the reaction SiI3CH3* → SiI2CH3* + I* on Si-terminated PtSi(011) (axes b < a < c)
functional: optB88-vdW//rev-vdW-DF2
remark: not checked against measurements
reaction energy at infinite separation of the adsorbed species: -1.55 eV

a free-standing (010) film of 6 cation layers cut from monoclinic (P21/c) Hf0.5Zr0.5O2, Hf and Zr in alternate planes, with 2 NH3 taken up on each face per 27 Å² cell
functional: one-shot HSE06 on r2SCAN+rVV10 orbitals and geometries
remark: not checked against measurements
specific surface energy (mean of both faces, relative to the crystal and free NH3 at 0 K): 0.79 J m⁻²
ΔE vs. bulk m-phase (P21/c) and free NH3 at 0 K: 217.1 meV per cation
[E(slab + n NH3) − E(bare slab) − n E(NH3)]/n: -0.472 eV

amorphous oxide with a metal composition of In:Ga:Zn = 1:3:6, Zn atom (bonded to 5 O; 3.51 Å from the defect) at an O vacancy holding one H (charge -1; as H on metal; the missing O was bonded to 1 In, 1 Ga and 2 Zn; nearest metals Ga at 1.9 Å, Zn at 2.0 Å, Zn at 2.3 Å, In at 2.9 Å and Zn at 3.5 Å)
functional: r²SCAN
remark: such values missed their lab check; a learned potential made the glass; it may ionize in a larger cell; metals trap two of the electrons, and in HSE06 such forms are almost never as stable as charge +1
electric quadrupole interaction constant C_Q(⁶⁷Zn): -17.4 MHz
η (EFG): 0.87

t-phase (P42/nmc) ZrO2 with Al and Y dopants on 6.25% and 6.25% of the cation sites and compensating vacancies on 3.12% of the O sublattice, zero pressure, one Zr28Al2Y2O62 SQS
functional: LDA
remark: the same calculation in r2SCAN+rVV10 missed its lab check; a more distorted form of the stress-free polar phase is lower
energy referenced to the polar Pca21 structure: -76.2 meV per formula unit

BPSG (Si28B6P4O75 model, Si:B:P = 14:3:2), reaction Si-O + H2O → Si-OH + H-O of one molecule with one Si-O bond, attack on Si bonded to 4 O, cleaving one typical 1.61 Å bond to O that bridges 2 Si at 144°
functional: r2SCAN+rVV10
remark: barely checked against measurements; the glass is a bond-switching model; other bonds change too; probably about 0.2 eV too low, to judge by coupled cluster on molecules; includes the molecule's move from another atom, where it may react more easily
E_a (from the molecule's lowest state next to the bond): 2.08 eV

Al3Lu [Pm-3m, No. 221], Lu_i, in an interstitial hole (non-split), lowest formation energy among the sites found
functional: r²SCAN
relaxation volume V_rel calculated with a supercell of 108 lattice sites: 44.3 Å^3
QTAIM charge of the Lu interstitial atom: 0.95 e

O(2×1)/Mo(110) with threefold-hollow adsorption at θ_O = 0.5, O atom (bonded to C; O-C 1.13 Å) of intact adsorbed Mo(CO)6, 0.89 nm⁻² coverage
functional: PBEsol ΔSCF on r2SCAN+rVV10 geometries
remark: its lab check passed, but had no case like this; at best metastable, as a reacted form is lower
O 1s core-level binding energy (CLBE, Fermi-level reference, aligned to one measured peak): 533.07 eV

Cu2Al3 [P-3m1, No. 164]
functional: r2SCAN + defect scattering theory
remark: not checked against measurements
dilute-limit residual resistivity increase per at.% of excess Cu, off-stoichiometry accommodated by Cu antisites on the Al 1a sublattice: 4.61 μΩ-cm
vacancy resistivity per at.% of Al in excess of stoichiometry, dilute limit, for vacant Cu sites: 6.63 μΩ-cm

low-density non-crystalline InGaZnO4 (mass density 4.75 g/cm³), Ga atom (bonded to 4 O; 3.36 Å from the defect) at interstitial H (charge -1; as H on metal; nearest metals Zn at 1.6 Å, In at 2.1 Å, Zn at 2.1 Å, Ga at 3.0 Å and In at 3.2 Å)
functional: r²SCAN
remark: such values missed their lab check; a learned potential made the glass; usually not the lowest form at this charge; the sign means little, as η is near 1
⁷¹Ga NMR quadrupolar coupling parameter C_Q: 23.8 MHz
η (EFG): 0.92

gas-phase reaction MoCl5(py) → MoCl5 + pyridine, py: pyridine
functional: r2SCAN-D4//PBE0-D3(BJ)
remark: this method missed its lab check
DH_298 (bond dissociation enthalpy): 104.9 kJ mol⁻¹

gas-phase ion-pair dissociation e⁻ + CuCl(OH) → Cu(OH)⁺ + Cl⁻ + e⁻
functional: ωB97M-V//ωB97X-D3(BJ)
remark: not checked against measurements
thermochemical threshold E_th(0 K): 8.73 eV

amorphous Ga-Zn-O with Ga:Zn = 5:1, O atom (bonded to 2 Ga and 1 Zn; 3.13 Å from the defect) at interstitial H (charge -1; as H on metal; nearest metals Ga at 1.5 Å, Ga at 2.0 Å, Ga at 3.2 Å, Zn at 3.3 Å and Ga at 3.6 Å)
functional: HSE06 on r2SCAN geometries
remark: such values missed their lab check; a learned potential made the glass; usually not the lowest form at this charge; includes a lasting rearrangement of the glass
¹⁷O C_Q: 4.79 MHz

Ta4N5 [I4/m], Al migration by the interstitial mechanism
functional: RPBE on r2SCAN geometries
remark: not checked against measurements
migration energy along [001]: 4.51 eV
E_m (3D), upper bound: 4.83 eV
transition-state solution energy of Al, highest saddle, vs. elemental bulk Al: 5.31 eV

hydroxylated (-111) surface of monoclinic HfO2 with 2.3 terminal and 2.3 bridging OH groups per nm², C atom (bonded to 3 H and C; one of 3 alike) of intact adsorbed (2,4-dimethylpentadienyl)(ethylcyclopentadienyl)ruthenium, 0.76 nm⁻² coverage
functional: PBEsol ΔSCF on r2SCAN+rVV10 geometries
remark: its lab check passed, but had no case like this
C 1s core ionization energy (relative to the vacuum level of the surface with no adsorbate, calibrated using one experimental peak): 289.94 eV

substitutional P (Ni site) at the (011) twin boundary of NiSi in the MnP structure, solute concentration per unit boundary area: 3.01 nm⁻²
functional: PBEsol + Landauer transport
remark: the same calculation in r2SCAN missed its lab check on pure metals' clean boundaries; the solute changed the boundary's structure; may not be converged
solute-induced increase in specific grain boundary resistance: 0.25 fΩ m²
RA: 2.03 fΩ m²
mean electron reflection probability: 53.6 %
G/A (Landauer): 0.2641 ×10¹⁵ S/m²

e + AlF3(THF) → AlF2(THF)⁻ + F (gas-phase dissociative attachment, anion as a weakly bound complex of fragments), thf: tetrahydrofuran
functional: PBE0-D3(BJ)//ωB97X-D3(BJ)
remark: not checked against measurements
thermochemical threshold E_th(0 K): 5.76 eV

the gas-phase reaction GeI → Ge + I
functional: a collision-limit estimate on ωB97M-V//PBE0-D3(BJ)
remark: not checked against measurements; spin-orbit coupling is treated only roughly
upper-limit estimate of log10(k_∞ / s⁻¹) at T = 200 °C: -14.3
upper-limit estimate of log10(k_∞ / s⁻¹) at T = 300 °C: -9.3
upper-limit estimate of log10(k_∞ / s⁻¹) at T = 400 °C: -5.8

Fe [Im-3m, No. 229], under (110)[1-11] shear, all other stress components relaxed
functional: PBEsol
bond length d of the most stretched Fe–Fe pair at a shear strain of 0%: 2.788 Å
bond length d of the most stretched Fe–Fe pair at a shear strain of 1.4%: 2.807 Å
bond length d of the most stretched Fe–Fe pair at a shear strain of 3.5%: 2.837 Å
bond length d of the most stretched Fe–Fe pair at a shear strain of 7%: 2.890 Å
bond length d of the most stretched Fe–Fe pair at a shear strain of 10.5%: 2.948 Å
bond length d of the most stretched Fe–Fe pair at a shear strain of 14%: 3.010 Å

Ni [Fm-3m, No. 225], under (110)[1-10] shear, all other stress components relaxed
functional: PBEsol
strain perpendicular to the slip plane at a shear strain of 19.2%: -2.6 %
strain perpendicular to the slip plane at a shear strain of 21%: -3.1 %

gaseous Ta(NMe2), name: (dimethylamido)tantalum
functional: ωB97M-V//ωB97X-D3(BJ)
remark: a ground state's spin is unsure; not a one-electron transition, so may not be a spectrum's first strong band
ΔE_relax (cation, neutral geometry → cation geometry): -0.13 eV

AlN, As_N, charge +1, spin 1/2, about C3v symmetry, nucleus: Al with 4 N at 1.86 to 1.93 Å, 4.77 Å from the atom with the most spin, mean of 3 alike
functional: r2SCAN on HSE06 geometries
site spin magnetisation (Voronoi-cell integration): 0.006 electrons

a single F adatom on monolayer WSe2
functional: transition-state theory on PBEsol with r2SCAN+rVV10's prefactor
remark: the same calculation in r2SCAN+rVV10 missed its lab check on barriers; only a scale, as the barrier is under 3 kT
hopping rate per path in the easiest direction at 100 °C: 2.8e+11 s⁻¹
hopping rate per path in the easiest direction at 250 °C: 6.3e+11 s⁻¹
hopping rate per path in the easiest direction at 400 °C: 9.8e+11 s⁻¹

non-crystalline SiO2 carrying 4.1 Si-CH3 moieties per nm², etch step (*O)2Si(CH3)2 + HF(g) + NH3(g) → (*O)2SiF(CH3) + CH4(g) + NH3(g) (HF replacing CH3, with NH3 as the proton's relay), attack on the 1.84 Å bond of the Si with pre-reaction bonds to O (1.64, 1.65 Å) and C (1.84, 1.85 Å), in a cell of 1.45 nm²
functional: RPBE//r2SCAN+rVV10
remark: r2SCAN+rVV10 missed its lab check on barriers; a higher saddle may lie on the way; may include the release of crowding strain; one patch of a glass that a learned potential made; one site of one small amorphous model
activation energy from the adsorbed state: 1.70 eV
E_TS (relative to separated reactants): 1.14 eV
ΔE‡_rev (adsorbed products → TS): 3.38 eV

wurtzite ZnO with Ga replacing Zn at the 180° domain wall on (10-10), IDB* (zigzag) domain wall, total defect charge q = +1, one per 101 Å² of wall area
functional: LDA on r2SCAN+rVV10 geometries
remark: not checked against measurements; uncorrected for its images' field, which can attract the wall
defect binding energy at the domain wall, where positive values favour binding: 0.089 eV
absolute energy difference between the two domains: 0.000 eV

the gas-phase dissociative ionization e⁻ + SiH2(tBu) → SiH(tBu)⁺ + H + 2 e⁻
functional: B2GP-PLYP-D3(BJ)//ωB97X-D3(BJ)
remark: not checked against measurements
thermochemical threshold E_th(0 K): 10.60 eV

amorphous silicon oxycarbide with 9% C and without H, containing one interstitial Ru atom, charge state q = +3, electron chemical potential at midgap, average over the cells' most stable sites
functional: r²SCAN
remark: not checked against measurements; the glass is a bond-switching model
solution energy with bulk ruthenium as the reference state: 9.05 eV
solution energy with a gas-phase Ru atom as reference: 2.78 eV

gas-phase reaction InMe2(dmp) + HF → InMe2F + NMe2Pr, dmp: 3-dimethylaminopropyl
functional: transition-state theory on ωB97M(2)//PBE0-D3(BJ)
remark: not checked against measurements; the barrier from the reactants' complex may be much higher
log10(k_obs/s⁻¹) under pseudo-first-order conditions, 100 Pa co-reactant, 200 °C: -0.6
log10(k_obs/s⁻¹) under pseudo-first-order conditions, 100 Pa co-reactant, 300 °C: 0.0
log10(k_obs/s⁻¹) under pseudo-first-order conditions, 100 Pa co-reactant, 400 °C: 0.4

the Σ53 (6-41)[11-2] symmetric tilt grain boundary in fcc Al
functional: PBEsol
remark: not checked against measurements
work of separation per unit area: 1.84 J m⁻²

WSi2 [I4/mmm, No. 139], free-standing (110) slab, 0.68 nm thick,, 3 layers of atoms, upper face decorated with ordered hydrogen adatoms at an areal density of 5.6 nm⁻²
functional: r²SCAN
relaxed interlayer spacing d_1,2 (layers numbered from the top): 2.282 Å
relaxed interlayer spacing d_2,3 (layers numbered from the top): 2.254 Å

isolated neutral K–Sn diatomic system, lowest-energy electronic state found
functional: scalar-relativistic r2SCAN
ΔE from the lowest to the next-lowest electronic configuration found at R = 0.4 Å: 0.25 eV
ΔE from the lowest to the next-lowest electronic configuration found at R = 0.45 Å: 0.45 eV
ΔE from the lowest to the next-lowest electronic configuration found at R = 0.5 Å: 0.28 eV
ΔE from the lowest to the next-lowest electronic configuration found at R = 0.7 Å: 0.99 eV
ΔE from the lowest to the next-lowest electronic configuration found at R = 0.9 Å: 0.15 eV
ΔE from the lowest to the next-lowest electronic configuration found at R = 1 Å: 0.46 eV

silicon nitride wet-etch step in which aqueous HF with acetic acid breaks the Si-N bond of the model cluster SiF3-NHSiH3, 3 additional explicit water molecules, 1 M preassociated etchant, associative pathway
functional: LC-ωPBE-D3(BJ)/SMD//B3LYP-D4
remark: this method missed its lab check
Gibbs free energy change for forming the third intermediate (adduct) from the isolated reactants at 25 °C: -57.2 kJ mol⁻¹
Gibbs energy ΔG of the fourth TS (silicon–nitrogen bond cleavage and hydrogen transfer) relative to the separate reactants at 25 °C: -12.2 kJ mol⁻¹
G_rel of the product complex (25 °C, reference: infinitely separated reactants): -61.2 kJ mol⁻¹

the gas-phase reaction [W(OH)5]2 → 2 W(OH)5
functional: a collision-limit estimate on ωB97M(2)//PBE0-D3(BJ)
remark: not checked against measurements; a ground state's spin is unsure
upper-limit estimate of log10(k_∞ / s⁻¹) at T = 200 °C: 7.6
upper-limit estimate of log10(k_∞ / s⁻¹) at T = 300 °C: 9.9
upper-limit estimate of log10(k_∞ / s⁻¹) at T = 400 °C: 11.4